## Sc3SbS (Pnma), (112) surface plane
r2SCAN+rVV10 results
work function: 3.1 eV

## Hf3BN2 (Immm), (105) surface
r2SCAN meta-GGA results
work function: 2.9 eV